SiGe (space group F-43m) doped with 3.7×10²⁰ cm⁻³ Mn occupying 1.56% of the Ge sublattice, chemically ordered alloy, periodic neutral impurities, r2SCAN lattice of the undoped host, spin-orbit coupling neglected
functional: TASK on r²SCAN geometries
remark: not checked against measurements; its carriers are neither clearly free nor bound; the valence band edge is ill-defined
change in energy with doping of the lowest level split from the top of the valence band, for majority spin: -0.241 eV
weight of the valence band maximum (VBM) state in its lowest split level, majority spin: 55 %
doping-induced energy shift of the second-lowest VBM sublevel, majority spin: 0.490 eV
spectral weight of the second-lowest VBM-derived level (majority spin): 43 %

InP (F-43m) with F on 3.12% of the P sites (6.1×10²⁰ cm⁻³), periodic array of neutral dopants, at the undoped r2SCAN+rVV10 lattice, site symmetry mm2, no spin-orbit coupling
functional: LAK on r²SCAN geometries
remark: not checked against measurements; another form is close in energy, and other methods may prefer it
doping-induced shift of the lowest sublevel of the split valence band edge: -0.091 eV
lowest-sublevel spectral weight of the split valence band edge E_v: 58 %
ΔE on doping of the 2nd-lowest split VBM level: 0.024 eV
spectral weight of the second-lowest sublevel of the split valence band edge: 29 %

Mg-doped 4H-SiC (P6₃mc, 3.0×10²¹ cm⁻³, 6.25% of C sites substituted), periodic array of neutral dopants, site beside 4 Si (quasi-cubic), at the undoped r2SCAN lattice, site symmetry 1, no spin-orbit coupling
functional: HSE06 on r²SCAN geometries
remark: not checked against measurements; the structure may be peculiar to so small a cell; another form is close in energy, and other methods may prefer it
doping-induced shift of the lowest sublevel of the split valence band edge: -0.231 eV
lowest-sublevel spectral weight of the split valence band edge E_v: 39 %
ΔE on doping of the 2nd-lowest split VBM level: -0.173 eV
spectral weight of the second-lowest sublevel of the split valence band edge: 33 %

P63mc AlN containing 1.3×10²¹ cm⁻³ of Tl_Al substitutional defects (2.78% of Al sites), periodic neutral impurities, r2SCAN lattice of the undoped host, spin-orbit coupling neglected
functional: HSE06 on r²SCAN geometries
remark: not checked against measurements
doping-induced shift of the lowest sublevel of the split valence band edge: -0.500 eV
lowest-sublevel spectral weight of the split valence band edge E_v: 14 %
ΔE on doping of the 2nd-lowest split VBM level: 0.045 eV
spectral weight of the second-lowest sublevel of the split valence band edge: 82 %